DFT results

With HSE, we obtain for a (1 0 0)-oriented surface of Zn4YCa (No. 71) (thickness t = 6.6 Å) (remark: doubtful: it includes the strain energy of another functional's geometry) an E_surf of 1.14 J/m2.
Calculations on Te(S) (site 2 of 2) in YPS (No. 62) (1 of 16 replaced) with r²SCAN yield a lattice parameter a of 5.404 Å, a unit cell dimension b of 5.362 Å, a length of lattice vector c of 16.84 Å, an average bond length at the dopant site (5 nearest neighbors) of 2.956 Å and a relative change in mean atomic volume of 1.593 %.
Calculations on A15 V3Ge with LDA (VWN) yield an average DOS within approximately ±0.4 eV of the Fermi level of 1.316 states/eV per atom.
With GGA-PBEsol, we obtain for Se(O) (site 3 of 5) in TiBaO3 (No. 20) (1 of 18 replaced) an energy of substitution of 4.49 eV.
Calculations on As(Bi) in BiNa2Rb (No. 59) (doped with 25% arsenic) with CAM-B3LYP yield a theoretical largest gap near E_F of 2.461 eV and a theoretical HOMO-LUMO gap of 2.461 eV.
With r²SCAN, we obtain for P(As)^{×} in B6P2AsSb3 (No. 156) (48 atoms per supercell) a theoretical largest gap near E_F of 0.506 eV and a theoretical HOMO-LUMO gap of 0.506 eV.
Calculations on Ir(Mg) (4-fold site) in Mg2SiO4 (No. 36) (1 of 12 replaced) with HSE yield a theoretical largest gap near E_F of 3.243 eV, a theoretical HOMO-LUMO gap of 3.243 eV, a total spin moment per cell of 1 μB and a largest atomic spin magnetic moment of 0.775 μB. Experimentally, undoped Mg2SiO4 (forsterite, Pnma) has a band gap of 8.8 eV (298 K, approximate value).
With optPBE-vdW, we obtain for F(i)^{×} in ZnAg2BaF8 (No. 2) (36-atom simulation cell, with respect to the elemental phases) (remark: doubtful: it includes the strain energy of another functional's geometry) a defect formation energy of -1.25 eV.